{"compound": "zirconium tin selenide ZrSnSe4", "space_group": "P-3m1", "method": "SevenNet-l3i5 (machine-learned potential)", "remark": "doubtful: it includes the strain energy of another functional's geometry", "formation energy from the elements [eV/atom]": -0.8}